At the r²SCAN level, the lanthanum cobalt indium silicide La6CoInSi (Immm) (remark: the magnetic order is undecided) shows a magnetization M of 0.00 μ_B/atom.
According to HSE06, SrHfGeO5 (C2/c) has a magnetization M of 0.00 μ_B/atom.